r²SCAN+rVV10 gives a lone Ru adatom on the Ni-alloyed Mo(110) surface, with Ni in 25% of top-layer sites (remark: the program warned about an electronic state; the added element's arrangement is assumed) a shortest distance to an Mo atom at the transition state of the lowest-barrier hop of 2.25 angstrom, a transition-state height above the clean surface's topmost atom, for the lowest-barrier hop of 1.77 angstrom, a net Bader charge at the saddle point of the lowest-energy hopping path of -0.51 e and an adatom local spin magnetic moment, magnitude, by Hirshfeld analysis at the saddle of the minimum-barrier hop of 0.44 μ_B.